Calculated properties

r2SCAN meta-GGA run on (11-20) InGaAsP surface (R3m, #160) finished: E_surf = 0.6 J/m²
r2SCAN meta-GGA run on Zn3N2 (Ia-3) finished: max. principal κL (300 K, BTE, r2SCAN) = 2.90 W/(m·K)
r2SCAN meta-GGA run on Cs4IrO5 (cesium iridium oxide) (I4, #79) finished: magnetic moment = 0.0 μB/atom
r2SCAN+rVV10 run on Ca5Sn2As6 (calcium tin arsenide) (Pbam, #55), (100) face, alternate slab termination (remark: may be polar) finished: E_surf = 0.8 J/m²
r2SCAN meta-GGA run on ordered Mg0.25Zn0.75Se (I-42m, #121) finished: E_f = -1.0 eV per atom
HSE06 hybrid DFT run on Cd3AsCl3 (Pnma, #62) finished: theoretical minimum direct band gap = 2.55 eV, theoretical energy gap including spin-orbit interaction = 2.46 eV
r2SCAN meta-GGA run on Ba2Ag3In2 intermetallic (Cmcm, #63) finished: magnetic moment = 0.0 μB/atom
r2SCAN+rVV10 run on Ba2ZnIn7 intermetallic (P-4m2, #115) finished: E_f = -0.5 eV per atom
r2SCAN meta-GGA run on Na3Sn5 intermetallic (I4/mmm, #139) finished: mean atomic volume = 26 Å3/atom
r2SCAN meta-GGA run on (110) TlSe-type TlInS2 surface finished: IP = 4.9 eV
linear response in r2SCAN run on Sc5Al2O2 (scandium aluminum oxide) (Imma, #74) finished: r2SCAN e-ph coupling parameter λ (incl. SOC correction, if any) = 0.31
linear response in r2SCAN run on Tc2Ge (technetium germanide) (I4/mmm, #139) finished: λep (r2SCAN) = 0.57